YScInN<sub>3</sub> (100) (C2/m), 4.9 Å film
functional: r²SCAN
workfunction: 2.94 eV

CuO (P42/mmc), (101) surface, 7.6 Å film
functional: PBE
workfunction: 5.45 eV
observed: CuO (C2/c): work function 5.34 eV (photoelectric threshold of semiconductor, surface possibly not fully clean)

PtAl, film with its surfaces parallel to the (110) planes, about 13 Å thick
functional: PBE
workfunction: 4.94 eV

W<sub>2</sub>MoSi<sub>6</sub> (001) (C222), 13.2 Å film
functional: r²SCAN
workfunction: 4.23 eV

marcasite-type NiSb<sub>2</sub> (001), 11.7 Å film
functional: LDA
workfunction: 4.69 eV

Sn<sub>3</sub>Si (110) (I-42d), 11.2 Å film
functional: rev-vdW-DF2
workfunction: 4.37 eV

VCoCuAl (P4mm), (110) surface, 5.9 Å film
functional: PBE
workfunction: 4.58 eV

Fe, film with its surfaces parallel to the (111) planes, about 8 Å thick, with Mn for the outermost Fe
functional: PBE
workfunction: 3.65 eV

LiHg<sub>3</sub> (0001) (P6<sub>3</sub>/mmc), 7.1 Å film
functional: rev-vdW-DF2
workfunction: 4.26 eV

W<sub>3</sub>MoSi<sub>8</sub> (010) (Cmmm), 11.8 Å film
functional: PW91
workfunction: 4.52 eV

TiGa3, (100) film, about 8 Å thick, with Ge for the outermost Ga
functional: PBEsol
workfunction: 4.31 eV

NiCu (001) (C2/m), 12.6 Å film
functional: r2SCAN+rVV10
workfunction: 4.68 eV

YAlSi (Cmcm), (110) surface, 11.2 Å film
functional: LDA
workfunction: 4.23 eV

MgAl<sub>2</sub> (10-11) (P-3m1), 7.6 Å film
functional: PBEsol
workfunction: 3.84 eV

AlB2-type CaGa<sub>2</sub> (11-20), 6.5 Å film
functional: PBE
workfunction: 3.87 eV

WMoN (Imma), (110) surface, 6.0 Å film
functional: r²SCAN
workfunction: 4.26 eV

δ′-Ti2N (I41/amd), (001) surface, 11.0 Å film
functional: PBE
workfunction: 3.50 eV

SrZrTe6 (Amm2), sheet, 2 layers
functional: PBE+D3(BJ)
remark: doubtful
workfunction: 4.27 eV

IrCoSi<sub>2</sub> (001) (P2<sub>1</sub>), 4.6 Å film
functional: LDA
workfunction: 4.89 eV

WTe2, Bi substituting for W in a sheet, under -0.75% of biaxial strain in its plane, 8.33% Bi
functional: WC
workfunction: 4.31 eV

PtNiGe2 (P21/c), (010) surface, 8.9 Å film
functional: r²SCAN
workfunction: 4.83 eV

pyrite IrO<sub>2</sub> (001), 7.3 Å film
functional: PBEsol
workfunction: 5.54 eV

rock-salt InN (Fm-3m), (001) surface, 4.7 Å film
functional: LDA
workfunction: 4.57 eV

MnRuP<sub>2</sub> (010) (Pmc2<sub>1</sub>), 12.2 Å film
functional: PBE
workfunction: 4.22 eV

Ti<sub>3</sub>NbN<sub>4</sub> (11-20) (R-3m), 6.0 Å film
functional: WC
workfunction: 3.10 eV

HfWO<sub>4</sub> (010) (Cmmm), 13.9 Å film
functional: PBEsol
workfunction: 3.63 eV

Nb4SiTe4 (Pbam), sheet, 2 layers
functional: PBE+D3(BJ)
workfunction: 4.75 eV

ScV4N5 (P4/mmm), (101) surface, 11.3 Å film
functional: PBEsol
remark: doubtful: the cells may differ in a second way, such as a distortion that only some of them made, so their differences needn't come from the stated change
workfunction: 2.65 eV

inverse Heusler Mn<sub>2</sub>RuSi (110) (F-43m), 8.1 Å film
functional: PBEsol
remark: doubtful
workfunction: 4.76 eV

monoclinic TcO<sub>2</sub> (010), 9.5 Å film
functional: PBEsol
workfunction: 5.60 eV

Ag<sub>3</sub>Sn (100) (Pmmn), 7.2 Å film
functional: PBE
workfunction: 4.43 eV

La<sub>2</sub>Ni<sub>2</sub>In (100) (P4/mbm), 3.8 Å film
functional: PBEsol
workfunction: 2.49 eV